Calculated properties

| formula | case | method | remark | mean energy of the majority-spin Cu d level in the valence band above the valence band edge [eV] | bottom of the majority-spin Cu d level in the valence band (above the valence band edge) [eV] | upper bound of the majority-spin Cu d resonance in the valence band relative to the VBM [eV] | occupation of the majority-spin Cu d level in the valence band [%] | share on Cu of the majority-spin Cu d level in the valence band [%] |
|---|---|---|---|---|---|---|---|---|
| ZnSe (F-43m) with Cu on 3.12% of the Zn sites (6.9×10²⁰ cm⁻³) | periodic array of neutral dopants, at the undoped r2SCAN lattice, no spin-orbit coupling | DFT-r2SCAN | not checked against measurements; its carriers are neither clearly free nor bound; the valence band edge is ill-defined | -0.21 | -0.52 | -0.06 | 100 | 33 |